ZnAs2F12 (P-1) by r2SCAN+D3(BJ) (remark: doubtful) → direction-averaged hole mass mh (harmonic mean) 4.673 m₀
monoclinic Cs2InSb (P2_1/m), uniaxially strained by +1% along [010] by AM05 → direction-averaged hole mass mh (harmonic mean) 1.001 m₀, total energy per atom referenced to zero strain 0.372 meV per atom, applied uniaxial stress (σ > 0 for tension) 0.244 GPa
orthorhombic C2N2Se (Pbca) by rVV10 → direction-averaged hole mass mh (harmonic mean) 1.912 m₀
wollastonite-type calcium metagermanate by DFT-PBEsol (remark: doubtful) → direction-averaged hole mass mh (harmonic mean) 4.391 m₀
monoclinic C6H10O6 (C2), 6 GPa by optB86b-vdW → direction-averaged hole mass mh (harmonic mean) 1.888 m₀
cubic ClCu4I3 (P-43m) by DFT-r2SCAN → direction-averaged hole mass mh (harmonic mean) 0.572 m₀
orthorhombic Al3GaP2Sb2 (Amm2), -3% uniaxial deformation along [001], cell otherwise fixed by DFT-PBEsol → direction-averaged hole mass mh (harmonic mean) 0.224 m₀, total energy per atom referenced to zero strain 6.996 meV per atom, applied uniaxial stress (σ > 0 for tension) -3.085 GPa
trigonal AlO3Si (P-31m), +1% (0001) biaxial strain by DFT-r2SCAN → direction-averaged hole mass mh (harmonic mean) 0.860 m₀, total energy per atom referenced to zero strain 2.716 meV per atom, average in-plane stress (tensile positive) 4.293 GPa
tetragonal Cs2I5Sc (P4/mmm), uniaxially strained by +0.75% along [001] by optB86b-vdW (remark: doubtful) → direction-averaged hole mass mh (harmonic mean) 0.955 m₀
monoclinic Al5As2P2Sb (C2) by TASK → direction-averaged hole mass mh (harmonic mean) 0.404 m₀
HfGeSi2O8 (P3), +1.6% biaxial strain in the (0001) plane by DFT-PBEsol (remark: doubtful) → direction-averaged hole mass mh (harmonic mean) 2.352 m₀
rhombohedral I3InK (R3) by r2SCAN+D3(BJ) → direction-averaged hole mass mh (harmonic mean) 0.887 m₀